DFT results

Task: estimate the PET-OMat-S (machine-learned potential) result for AgPdZr4 (space group P4/mmm, tetragonal).
Answer: lowest zone-center optical phonon frequency (negative if imaginary) 73.53 cm^-1

Q: What does PET-OMat-S (machine-learned potential) give for GaInMnTe4 (space group I-4, tetragonal) (remark: not the ground state)?
A: The lowest zone-center optical phonon frequency (negative if imaginary) is 47.69 cm^-1.

Q: What does DFT (r2SCAN) give for ZnNiRhCa2 (space group Imm2, orthorhombic) (under an applied pressure of 3 GPa)?
A: The lowest zone-center optical phonon frequency (negative if imaginary) is 116.3 cm^-1.

Q: What does PET-OMAD-S (machine-learned potential) give for Ge3Sn6C (space group R3m) (at 6 GPa)?
A: The lowest zone-center optical phonon frequency (negative if imaginary) is 12.60 cm^-1.